Simulation summary

Formula; System; Method; Remark; no. of broken back bonds (whole cell)
a rearranged form of bare C54-TiSi2(001), after adsorbing 3.8 I per nm²; 1.57 nm² cell; r²SCAN+rVV10; "a rebuilt layer, which a real surface needn't reach; r2SCAN+rVV10's magnetism here may be an artefact"; 15